At the PBEsol level, perovskite SrVO3 (NSP calculation) shows a near-Fermi-level density of states (DOS, window half-width ≈ 0.4 eV) of 0.335 states/eV per atom.
According to PET-OMat-S (machine-learned potential), AlSiGeTaO8 (space group I-4m2) (-0.5% biaxial strain in the (001) plane) has an E_strained − E_unstrained of 0.640 meV atom⁻¹ and a mean in-plane stress σ_∥ (positive = tensile) of -2.022 GPa.